formula  space group  system  method  atomic volume [A^3/atom]
RbLiTa<sub>2</sub>O<sub>6</sub>  No. 155  pressure: 5 GPa  PET-MAD-S 1.6 (machine-learned potential)  12.0